With LAK on r2SCAN geometries, we obtain for a Ga atom (bonded to 4 O; to 6 O without the defect; 2.38 Å from the defect) at an O vacancy (charge +2; the missing O was bonded to 2 In and 1 Ga; nearest metals Ga at 2.4 Å, In at 2.5 Å, In at 2.5 Å, Ga at 3.0 Å and Zn at 3.1 Å) in InGaZnO4 in the amorphous state (remark: such values missed their lab check; a learned potential made the glass) a quadrupole coupling C_Q of ⁷¹Ga of -21.2 MHz. Calculations on a Ga atom (with a share of the trapped electrons; neighbours O at 1.87, 1.90 and 1.93 Å; nearest metal Ga at 2.46 Å; 1.66 Å from the defect) at an O vacancy (charge 0; the missing O was bonded to 3 Ga; nearest metals Ga at 1.7 Å, Ga at 1.9 Å, Ga at 3.1 Å, Ga at 3.2 Å and Ga at 3.7 Å) in Ga2O3 in the amorphous state with HSE06 on r2SCAN geometries (remark: such values missed their lab check; a learned potential made the glass; includes a lasting rearrangement of the glass; the sign means little, as η is near 1) yield a quadrupole coupling C_Q of ⁷¹Ga of 14.7 MHz and a field-gradient asymmetry η of 0.87.